First-principles data

Ga vacancy (V_Ga) near the heterojunction of pseudomorphic Al₀.₅Ga₀.₅N with GaN(0001), 1.0 Å deep in GaN from interface 1, the Ga-polar (0001) face of GaN in contact with Al₀.₅Ga₀.₅N, 4-fold N coordinated | HSE06 (remark: one site in one model; this method missed its lab check) | thermodynamic charge transition level ε(-1/-2) referenced to the Al₀.₅Ga₀.₅N valence band maximum 2.18 eV | trap level (-1/-2) below EC of Al₀.₅Ga₀.₅N 1.97 eV | thermodynamic charge transition level ε(-2/-3) referenced to the GaN valence band maximum 2.21 eV | trap level (-2/-3) below EC of GaN 1.00 eV | thermodynamic charge transition level ε(-2/-3) referenced to the Al₀.₅Ga₀.₅N valence band maximum 2.59 eV | trap level (-2/-3) below EC of Al₀.₅Ga₀.₅N 1.56 eV